{"compound": "Ta3Ge4Si2", "space_group": "C222", "method": "SCAN", "remark": "doubtful: it includes the strain energy of another functional's geometry", "ΔE_f [eV/atom]": -0.29}
{"compound": "Na2CuSbS4", "space_group": "I-42m, no. 121", "method": "PET-OMat-S (machine-learned potential)", "remark": "without LO-TO splitting", "highest optical phonon frequency at Γ [cm-1]": 335}
{"compound": "Sn7Se5Te2", "space_group": "R-3m, no. 166", "method": "r²SCAN", "remark": "without LO-TO splitting", "highest optical phonon frequency at Γ [cm-1]": 152}
{"compound": "ZrVI6", "space_group": "P-31m, no. 162", "method": "rVV10", "remark": "not the ground state", "largest atomic spin magnetic moment [Bohr magnetons]": 2.514}
{"compound": "AuMgCuZn", "space_group": "F-43m", "method": "LDA", "average volume per atom [Å³/atom]": 14.2}
{"compound": "KCa2TaO5", "space_group": "Immm", "method": "GGA-PBEsol", "ε(0)": 24.8}
{"compound": "MgCu2GeTeSe3", "space_group": "Cm, no. 8", "method": "r²SCAN", "average volume per atom [Å³/atom]": 24.0}
{"compound": "HgCd2S2Se", "space_group": "R3m, no. 160", "method": "HSE", "wavenumber of the lowest-lying optical phonon at the Brillouin zone centre (negative if imaginary) [cm-1]": 29.11}